Q: What does DD-RSH-CAM give for a neutral Ca vacancy in CaMoO4 (space group I41/amd) (48-atom cell)?
A: The theoretical E_LUMO − E_HOMO is 3.585 eV, the total spin magnetic moment of the cell is 2 μ_B and the highest spin magnetic moment among all atomic sites is 0.608 μ_B.

Q: What does HSE06 give for a neutral O-site vacancy (next to 1 Rh) in Ba3Rh2BiO9 (barium rhodium bismuth oxide) (space group P-3m1, No. 164) (supercell of 30 atoms) (remark: doubtful: the moment doesn't fit the electron count, so bands are partly filled on this k-mesh)?
A: The theoretical E_LUMO − E_HOMO is 0.000 eV, the total spin magnetic moment of the cell is 3.5 μ_B and the highest spin magnetic moment among all atomic sites is 0.625 μ_B.

Q: What does LDA give for the neutral Cu interstitial in ordered Cd0.5Hg0.5Se0.5Te0.5 (space group P3m1, No. 156) (supercell of 48 atoms)?
A: The theoretical E_LUMO − E_HOMO is 0.000 eV.

Q: What does LDA give for a neutral As-site vacancy (site 1 of 4) in Ga3PAs2 (space group P3m1, No. 156) (supercell of 36 atoms)?
A: The theoretical E_LUMO − E_HOMO is 0.000 eV.